{"compound": "AuGeAs2", "space_group": "I-42d", "system": "neutral germanium vacancy, supercell size: 32 atoms", "method": "r2SCAN", "density of states N(E) averaged over approximately EF ± 0.4 eV [states/eV per atom]": 0.473}